First-principles data

## ZrV₂O₇ (space group R3̄)
r²SCAN results
r2SCAN-calculated ε_inf: 3.57

## Ba3Zn7O10 (space group Cmc21)
r²SCAN results
r2SCAN-calculated ε_inf: 4.21

## Ca₂Nb₂O₇ (space group Cc)
r²SCAN results
r2SCAN-calculated ε_inf: 4.90

## B₆P (space group R3̄m)
r²SCAN results
r2SCAN-calculated ε_inf: 7.29

## Sr9Y2O12 (space group P-3m1)
r²SCAN results
r2SCAN-calculated ε_inf: 3.63

## Rb2TaSbO6 (space group Fm-3m)
r²SCAN results
r2SCAN-calculated ε_inf: 4.46

## NaMgBr₃ (space group Pnma)
r²SCAN results
r2SCAN-calculated ε_inf: 3.17

## ZnBe₃Se₄ (space group P4̄m2)
r²SCAN results
r2SCAN-calculated ε_inf: 5.77

## Hf(CN2)2 (space group Fddd)
r²SCAN results
r2SCAN-calculated ε_inf: 5.44

## GaAlTe2 (space group P63mc)
r²SCAN results
r2SCAN-calculated ε_inf: 7.71

## Na₂CaMg₃Al₂S₈ (space group P1)
r²SCAN results
r2SCAN-calculated ε_inf: 3.67

## Ge₃SiO₈ (space group Immm)
r²SCAN results
r2SCAN-calculated ε_inf: 3.80

## LiBeSb (space group F4̄3m)
r²SCAN results
r2SCAN-calculated ε_inf: 11.49

## RbSnBi (space group C222₁)
r²SCAN results
r2SCAN-calculated ε_inf: 14.45

## Al₂Ge₂O₇ (space group P2/m)
r²SCAN results
r2SCAN-calculated ε_inf: 3.41

## CaPtO₂ (space group C2/m)
r²SCAN results
r2SCAN-calculated ε_inf: 5.30

## BeSnP₂ (space group P4̄m2)
r²SCAN results
r2SCAN-calculated ε_inf: 9.87

## Mg₄Ti₃O₁₀ (space group P1̄)
r²SCAN results
r2SCAN-calculated ε_inf: 4.22

## LiVO3 (space group R-3)
r²SCAN results
r2SCAN-calculated ε_inf: 5.05

## calcium ferrite-type CaAl₂O₄
r²SCAN results
r2SCAN-calculated ε_inf: 3.34

## InGaSe3 (space group R3m)
r²SCAN results
r2SCAN-calculated ε_inf: 7.87

## Mg3GeSb4(BF4)4F18 (space group P1)
r²SCAN results
r2SCAN-calculated ε_inf: 2.23

## Mg₄Zr₁₃O₃₀ (space group P1)
r²SCAN results
r2SCAN-calculated ε_inf: 4.48

## K₂TaSbO₆ (space group Fm3̄m)
r²SCAN results
r2SCAN-calculated ε_inf: 4.18